DFT results

rock-salt MgSe (space group Fm-3m, #225) / r2SCAN / ρ: 4.18 g/cm³ / signed distance to the hull of all other phases (positive above): 11 meV/atom / cohesive energy: 3.58 eV per atom [expt.: density 4.2 g/cm³ (rock salt); MgSe (phase not stated): cohesive energy 662 kJ/mol (heats of formation)]
Cr2Rh2C (space group R-3m, #166) / r2SCAN / ρ: 9.43 g/cm³ / signed distance to the hull of all other phases (positive above): 90 meV/atom / cohesive energy: 5.12 eV per atom / DOS at E_F: 0.72 per eV per atom
BeZnPb2As4 (space group I-4, #82) / r2SCAN / ρ: 6.54 g/cm³ / signed distance to the hull of all other phases (positive above): 80 meV/atom / DOS at E_F: 0.02 per eV per atom
scheelite-type BaWO4 (space group I4_1/a, #88) / r2SCAN / ρ: 6.33 g/cm³ / signed distance to the hull of all other phases (positive above): -88 meV/atom / cohesive energy: 6.42 eV per atom [expt.: density 6.4 g/cm³ (tetragonal)]
BaBS3 (space group P1, #1) / r2SCAN / ρ: 3.15 g/cm³ / signed distance to the hull of all other phases (positive above): 43 meV/atom / cohesive energy: 4.70 eV per atom
Hg3Te2S (space group P3m1) / r2SCAN+rVV10 / ρ: 7.78 g/cm³ / signed distance to the hull of all other phases (positive above): 52 meV/atom / cohesive energy: 1.83 eV per atom / DOS at E_F: 0.04 per eV per atom
SmGaGe (space group P3m1, #156) / r2SCAN / ρ: 7.45 g/cm³ / signed distance to the hull of all other phases (positive above): -8 meV/atom / DOS at E_F: 0.11 per eV per atom
TaVGa (space group Cmcm, #63) / r2SCAN / ρ: 11.01 g/cm³ / signed distance to the hull of all other phases (positive above): 45 meV/atom / cohesive energy: 5.40 eV per atom / DOS at E_F: 0.66 per eV per atom
Ti3C2H (space group P-3m1, #164) / r2SCAN / ρ: 4.64 g/cm³ / signed distance to the hull of all other phases (positive above): 56 meV/atom / cohesive energy: 6.11 eV per atom / DOS at E_F: 0.51 per eV per atom
ScRuGe (space group P-62m) / r2SCAN / ρ: 7.52 g/cm³ / signed distance to the hull of all other phases (positive above): -119 meV/atom / cohesive energy: 5.58 eV per atom / DOS at E_F: 0.28 per eV per atom
SrCaMgP2 (space group Cmc2_1, #36) / r2SCAN / ρ: 2.85 g/cm³ / signed distance to the hull of all other phases (positive above): -16 meV/atom / cohesive energy: 3.74 eV per atom
CuZnP4O12 (space group C2/c) / r2SCAN+U / ρ: 3.50 g/cm³ / signed distance to the hull of all other phases (positive above): 7 meV/atom